Ca3Ga2As4 (C2/c) by r2SCAN+rVV10 -> mean mass of the heavier carrier 0.47 mₑ
K2Pd(OH)6 (R-3) by the Bethe-Salpeter equation (on r2SCAN's bands) -> binding energy of the lowest singlet exciton by the Bethe-Salpeter equation 2.132 eV, separation of the lowest singlet from the first that isn't dark 1404 meV, height of the lowest singlet exciton above the lowest triplet 441.1 meV
LiCuH3 (Pm-3m) by r²SCAN -> formation energy -0.1 eV per atom
K3Sc(BO3)2 (P-3m1) by r²SCAN -> density 2.79 g/cm³, energy above competing phases -14 meV/atom, cohesive energy 5.67 eV/atom
BaAu (Pm-3m) by r²SCAN -> ratio of the second-greatest to the greatest of the three principal plasma energies 1
LiNi2Si (Fm-3m) by phonons alone in PBEsol, at 300 K -> mean free path of electrons at 300 K 13.9 nm
Ba2FeIO6 (Fm-3m) by r²SCAN (remark: the magnetic order is undecided) -> largest atomic moment 3.77 μB, magnetisation 0.00 T
CsNaLi3Cl5 (Pm) by PBE0 -> computed band gap 7.2 eV